r2SCAN meta-GGA gives NaPuMo2O8 (space group #82) a heat of formation of -2.54 eV per atom.
r2SCAN+U gives K4UTa3O12 (space group #229) a heat of formation of -3.03 eV per atom.
r2SCAN+rVV10 gives arsenic oxychloride (space group #5) a heat of formation of -1.13 eV per atom.
r2SCAN meta-GGA predicts that ScAg3Zn2 (space group #194) has a heat of formation of -0.15 eV per atom.
r2SCAN meta-GGA gives V3Sb2S6 (space group P63/mcm) a heat of formation of -0.85 eV per atom.
r2SCAN meta-GGA predicts that FeZn4 (space group #87) has a heat of formation of 0.03 eV per atom.
r2SCAN meta-GGA gives Ag2AuZn6 (space group #15) a heat of formation of -0.04 eV per atom.
r2SCAN meta-GGA gives Y6RhGa2 (space group #189) a heat of formation of -0.54 eV per atom.
r2SCAN meta-GGA gives Li3SmHo2S6 (space group #12) a heat of formation of -2.11 eV per atom.
r2SCAN meta-GGA gives CaCo6Sb4 (space group #187) a heat of formation of -0.01 eV per atom.
r2SCAN meta-GGA gives TiPd2Cu2 (space group C2/m) a heat of formation of -0.38 eV per atom.
r2SCAN meta-GGA predicts that NiRuRh2 (space group #123) has a heat of formation of 0.04 eV per atom.